Computed values

[r²SCAN] monoclinic Pb3HfTi2O9 (#8): volume per atom = 13 Å^3/atom